Simulation summary

compound; theory; remark; harmonic free energy of adsorption at 10 Pa (200 °C) [eV]; harmonic free energy of adsorption at 10 Pa (300 °C) [eV]; harmonic free energy of adsorption at 10 Pa (400 °C) [eV]
CH4 adsorbed on Mo(321); rev-vdW-DF2; this method missed its lab check on binding energies; 0.70; 0.88; 1.06